| Crystal | Case | Functional | Remark | ¹⁷O quadrupolar coupling constant C_Q [MHz] |
|---|---|---|---|---|
| amorphous phase of In-Ga-Zn-O with 1:3:2 cation stoichiometry | O atom (bonded to 1 Ga and 2 Zn; 1.63 Å from the defect) at interstitial H (charge +1; as a hydroxyl; nearest metals Ga at 2.3 Å, Zn at 2.4 Å, Zn at 2.5 Å, Zn at 2.7 Å and Ga at 2.9 Å) | HSE06 on r2SCAN geometries | such values missed their lab check; a learned potential made the glass; includes a lasting rearrangement of the glass | 4.07 |